LDA predicts that the Ga_Sn defect in CsRbSnI₆ [F4̄3m, cubic] (on 1 of 4 sublattice sites) (remark: doubtful: the result may have an error that comes from the set-up or the analysis) has a calculated maximum gap around the Fermi energy of 0.288 eV.
HSE06 gives the I_S defect in Cu₂ZnSnS₄ [I4̄, tetragonal] (on 1 of 16 sublattice sites) a calculated maximum gap around the Fermi energy of 0.479 eV and a calculated highest occupied to lowest unoccupied eigenvalue gap of 0.000 eV.
r²SCAN gives the Sc_Th defect in ThSnI₆ [P3̄1c, trigonal] (on 1 of 4 sublattice sites) a calculated maximum gap around the Fermi energy of 1.743 eV and a calculated highest occupied to lowest unoccupied eigenvalue gap of 0.000 eV.
DD-r2SCANH predicts that the S_O defect (site 3 of 4) in CuInW₂O₈ [P2, monoclinic] (on 1 of 16 sublattice sites) has a calculated maximum gap around the Fermi energy of 1.460 eV and a calculated highest occupied to lowest unoccupied eigenvalue gap of 1.460 eV.